First-principles data

Compound  Symmetry  Functional  Result
CuNiHf4Sb2  Pm  DFT-r2SCAN  N(E_F) with SOC 0.63 per eV per atom
Zn7Ag2Y3  R-3m  DFT-r2SCAN  reflectance trough wavelength 440 nm; dip reflectivity R_dip 33 %
Cs3GeF7  P4/mbm  DFT-r2SCAN  bulk-to-shear modulus ratio 2.39; longitudinal wave velocity 2.99 km/s; speed of sound (transverse waves) 1.55 km/s; average speed of sound 1.74 km/s; θ_Debye 191 K; minimum lattice thermal conductivity 0.46 W/(m·K)
Nb4CaSe8  C2/m  DFT-HSE06  largest unsigned sphere-projected magnetic moment among niobium sites 0.46 μ_B
Na3AlH2P2O9  C2/m  DFT-HSE06  calculated band gap E_g 6.48 eV
Cs5Nb2S4Br9  Immm  r2SCAN + SOC  energy separation of the spin-split valence bands 0.00 meV; α (VB spin splitting) 0.00 eV Å; magnitude of the conduction-band spin splitting 0.00 meV; conduction-band spin-splitting constant α 0.00 eV Å
GaZnCu2  Fm-3m  DFT-r2SCAN  average volume per atom 12.7 Å³/atom
MoTeS  P63mc  r2SCAN+rVV10  V_zz(Mo) -6.03 ×10²¹ V/m²; EFG asymmetry parameter η at the Mo site 0.00; magnitude of C_Q(Mo) 3.21 MHz; position of the highest-frequency peak in the molybdenum NQR spectrum 0.962 MHz; V_zz(Te) -22.4 ×10²¹ V/m²; EFG asymmetry parameter η at the Te site 0.00
Cs3Cd2F7  I4/mmm  r2SCAN shifted to the HSE06 gap  direct optical absorption onset E_onset at 1 μm⁻¹ 6.92 eV; calculated E_onset − E_g 1.13 eV; direct optical absorption onset E_onset at 10 μm⁻¹ 7.52 eV; linear absorption coefficient (direct transitions, 589 nm) 0.00 per μm; theoretical maximum power conversion efficiency of a 0.5 μm thick solar cell from direct absorption 0.0 %
Pt6UY  P4/mmm  DFT-r2SCAN  n(Pt 5d) per atom summed over filled states 8.9; centre of gravity of the occupied Pt 5d states with respect to the Fermi energy -3.31 eV
Cu2SrBS4  I-42m  DFT-r2SCAN  magnitude of C_Q(Cu) 5.39 MHz; position of the highest-frequency peak in the copper NQR spectrum 2.69 MHz; V_zz(B) 0.13 ×10²¹ V/m²; EFG asymmetry parameter η at the B site 0.00; magnitude of C_Q(B) 0.123 MHz; position of the highest-frequency peak in the boron NQR spectrum 0.061 MHz
Ir6FeCr  P-6m2  DFT-r2SCAN  electronic DOS at the Fermi energy 0.81 per eV per atom